First-principles data

crystal & space group & system & method & remark & result \\
\hline
Li2O3Ti & No. 71 & sheared by +1.12% between the [001] and [100] axes & DFT (PBE) & - & energy relative to the unstrained cell 0.089 meV/atom; shear stress 0.334 GPa \\
K2NbO6Ta & No. 38 & +0.75% equibiaxial strain in (001) & PET-MAD-S 1.6 (machine-learned potential) & - & energy relative to the unstrained cell 1.504 meV/atom; mean in-plane stress, positive in tension 2.474 GPa \\
ordered Sc0.75In0.25N & No. 12 & under biaxial strain of -3% in the (001) plane, other dimensions fixed & PET-MAD-S 1.6 (machine-learned potential) & - & energy relative to the unstrained cell 33.13 meV/atom; mean in-plane stress, positive in tension -16.49 GPa \\
HfS4Sn & No. 164 & under uniaxial strain of -1% in the [11-20] direction & PBE+D3(BJ) & - & energy relative to the unstrained cell 0.905 meV/atom; uniaxial stress, positive in tension -1.316 GPa \\
O6Pb2TiZr & No. 99 & -2.4% equibiaxial strain in (100) & CHGNet 0.3.0 (machine-learned potential) & - & energy relative to the unstrained cell 7.101 meV/atom; mean in-plane stress, positive in tension -3.171 GPa \\
Al4As3InP2 & No. 160 & under uniaxial strain of +1% in the [0001] direction & PET-OMAD-S (machine-learned potential) & - & energy relative to the unstrained cell 0.852 meV/atom; uniaxial stress, positive in tension 1.184 GPa \\
K4ZnP2 & C2221 & +1.5% biaxial strain in the (001) plane & r2SCAN meta-GGA & - & energy relative to the unstrained cell 1.578 meV/atom; mean in-plane stress, positive in tension 0.607 GPa \\
Fe3MnNi4 & No. 139 & under uniaxial strain of +1.5% in the [001] direction & MACE-MPA-0 (machine-learned potential) & - & energy relative to the unstrained cell 1.874 meV/atom; uniaxial stress, positive in tension 3.501 GPa \\
Au2Cd3Ni3 & No. 47 & under biaxial strain of +1.6% in the (001) plane, other dimensions fixed & PET-OMAD-S (machine-learned potential) & - & energy relative to the unstrained cell 6.928 meV/atom; mean in-plane stress, positive in tension 4.372 GPa \\
S2W & No. 194 & under biaxial strain of +3% in the (0001) plane, other dimensions fixed & GFN1-xTB (tight binding) & - & energy relative to the unstrained cell 22.06 meV/atom; mean in-plane stress, positive in tension 6.510 GPa \\
KLaO6Ti2 & No. 38 & under biaxial strain of +1% in the (001) plane, other dimensions fixed & RPBE & - & energy relative to the unstrained cell 2.092 meV/atom; mean in-plane stress, positive in tension 3.015 GPa \\
PtNiSi2 & Pmn21 & -1% uniaxial strain along [010] & SevenNet-0 (machine-learned potential) & - & energy relative to the unstrained cell 0.438 meV/atom; uniaxial stress, positive in tension -1.022 GPa \\
ordered Sn0.5Ge0.5Se & No. 31 & +2.4% equibiaxial strain in (010) & rev-vdW-DF2 & - & energy relative to the unstrained cell 6.635 meV/atom; mean in-plane stress, positive in tension 1.706 GPa \\
CrN & No. 139 & +2.4% equibiaxial strain in (001) & MACE-MPA-0 (machine-learned potential) & - & energy relative to the unstrained cell 8.917 meV/atom; mean in-plane stress, positive in tension 6.349 GPa \\
Cd5HgSe8Zn2 & No. 156 & uniaxial ε_[0001] = +2%, ε⊥ = 0 & Stillinger-Weber (force field) & - & energy relative to the unstrained cell 3.087 meV/atom; uniaxial stress, positive in tension 1.863 GPa \\
4H-CSi & - & under uniaxial strain of +2.4% in the [1-100] direction & PW91 & - & energy relative to the unstrained cell 8.405 meV/atom; uniaxial stress, positive in tension 10.77 GPa \\
CuPd3 & No. 65 & +0.8% equibiaxial strain in (001) & DFT (PBEsol) & doubtful & energy relative to the unstrained cell 1.596 meV/atom \\
Zn4S3Se & P3m1 & +1.5% biaxial strain in the (0001) plane & Stillinger-Weber (force field) & - & energy relative to the unstrained cell 3.589 meV/atom; mean in-plane stress, positive in tension 1.885 GPa \\
Cd8S4Se3Te & No. 6 & under uniaxial strain of -1% in the [001] direction & Stillinger-Weber (force field) & - & energy relative to the unstrained cell 0.795 meV/atom; uniaxial stress, positive in tension -0.945 GPa \\
ordered WS1.5Se0.5 & No. 8 & under uniaxial strain of -1% in the [010] direction & MACE-MPA-0+D3(BJ) (machine-learned potential) & - & energy relative to the unstrained cell 1.339 meV/atom; uniaxial stress, positive in tension -2.365 GPa \\
monoclinic Gd2O3 & C2/m & -3.6% biaxial strain in the (001) plane, other dimensions held & CHGNet 0.3.0 (machine-learned potential) & - & energy relative to the unstrained cell 39.26 meV/atom; mean in-plane stress, positive in tension -12.77 GPa \\
cotunnite (PbCl2) & Pnma & -1.6% uniaxial strain along [100] & r2SCAN meta-GGA & - & energy relative to the unstrained cell 0.655 meV/atom; uniaxial stress, positive in tension -0.489 GPa \\
GeSi3 & P-4m2 & -3% biaxial strain in the (100) plane & DFT (PBEsol) & - & energy relative to the unstrained cell 22.89 meV/atom; mean in-plane stress, positive in tension -5.688 GPa \\
CoPt2Rh & No. 12 & under uniaxial strain of -2% in the [001] direction & SevenNet-l3i5 (machine-learned potential) & - & energy relative to the unstrained cell 3.501 meV/atom; uniaxial stress, positive in tension -3.799 GPa \\